Simulation summary

## initially bare a-Al$_{2}$O$_{3}$ with 7.2 HF adsorbed per nm², 1.11 nm² cell
r²SCAN+rVV10 results
remark: a rebuilt layer, which a real surface needn't reach; one patch of a glass that a learned potential made
average Bader charge, before surface modification, on surface O atoms that receive 1 added H: -1.71 e
mean net atomic charge (Bader) after modification, surface O with 1 added H neighbours: -1.50 e
⟨d(O–Al)⟩ of the intact back bonds before modification for surface O bonded to 1 of the added H atoms: 1.761 angstrom
final mean length of surviving O–Al back bonds at surface O coordinated by 1 added H: 1.845 angstrom

## chlorine-modified amorphous HfO$_{2}$ (bare starting surface, 5.0 substitutions/nm², each replacing one O with 2 Cl), 1.20 nm² cell
r²SCAN+rVV10 results
remark: a rebuilt layer, which a real surface needn't reach; one patch of a glass that a learned potential made
initial mean Bader charge on lifted surface Hf with 5 bonds to added Cl: 2.66 e
Bader charge after modification (mean), lifted surface Hf bonded to 5 added Cl: 2.47 e

## GaN(0001), with OH on three in four of the top Ga atoms and H2O on the rest, after adsorbing 3.8 HF per nm², 1.05 nm² cell
r²SCAN+rVV10 results
remark: a rebuilt layer, which a real surface needn't reach; the polar slab has an unscreened field; the starting surface has a lower form
average Bader charge, before surface modification, on surface O atoms that receive 1 added H: -1.26 e
mean net atomic charge (Bader) after modification, surface O with 1 added H neighbours: -1.26 e

## AlN(10-10), with one F on each top Al and one H on each top N, after replacing 6.5 N per nm² by 3 F each, 0.93 nm² cell
r²SCAN+rVV10 results
remark: a rebuilt layer, which a real surface needn't reach
initial mean Bader charge on lifted surface Al with 3 bonds to added F: 2.53 e
Bader charge after modification (mean), lifted surface Al bonded to 3 added F: 2.62 e
mean d(Al–N) of intact back bonds before modification (lifted surface Al bearing 3 added F): 1.893 angstrom
⟨d(Al–N)⟩ after modification (unbroken back bonds, lifted surface Al bound to 3 added F): 1.926 angstrom

## Cl-covered Al(110) at a coverage of 13.3 Cl atoms/nm², starting from the clean surface, 0.90 nm² cell
r²SCAN+rVV10 results
remark: a rebuilt layer, which a real surface needn't reach
initial mean Bader charge on lifted surface Al with 4 bonds to added Cl: -0.07 e
Bader charge after modification (mean), lifted surface Al bonded to 4 added Cl: 2.47 e

## hydroxylated α-cristobalite SiO$_{2}$(101) with 4.9 single silanols per nm², after adsorption of 0.6 HCl per nm², 1.63 nm² cell
r²SCAN+rVV10 results
average Bader charge, before surface modification, on surface Si atoms that receive 1 added Cl: 3.35 e
mean net atomic charge (Bader) after modification, surface Si with 1 added Cl neighbours: 3.30 e
⟨d(Si–O)⟩ of the intact back bonds before modification for surface Si bonded to 1 of the added Cl atoms: 1.617 angstrom
final mean length of surviving Si–O back bonds at surface Si coordinated by 1 added Cl: 1.609 angstrom

## anatase TiO$_{2}$(001) with 4.7 terminal OH nm⁻², after Br substitution of 0.8 OH nm⁻², 1.28 nm² cell
r²SCAN+rVV10 results
remark: a rebuilt layer, which a real surface needn't reach
average Bader charge, before surface modification, on surface Ti atoms that receive 1 added Br: 2.31 e
mean net atomic charge (Bader) after modification, surface Ti with 1 added Br neighbours: 2.24 e
⟨d(Ti–O)⟩ of the intact back bonds before modification for surface Ti bonded to 1 of the added Br atoms: 1.977 angstrom
final mean length of surviving Ti–O back bonds at surface Ti coordinated by 1 added Br: 1.954 angstrom

## initially bare wurtzite ZnO(10-10), after adsorbing 8.9 HF per nm², 1.34 nm² cell
r²SCAN+rVV10 results
remark: a rebuilt layer, which a real surface needn't reach
initial mean Bader charge on lifted surface O with 2 bonds to added H: -1.24 e
Bader charge after modification (mean), lifted surface O bonded to 2 added H: -1.24 e